{"formula": "(110)-oriented tetragonal Ca₂Mg₃Y surface", "sg": "P4/mmm", "case": "10.8 Å thin film", "xc": "PET-OMat-S (machine-learned potential)", "γ_surf [J/m^2]": 0.61}
{"formula": "WIr5Al4", "sg": "P4/mmm", "case": "(110) surface, 8.2 Å film", "xc": "MACE-MPA-0 (machine-learned potential)", "γ_surf [J/m^2]": 2.18}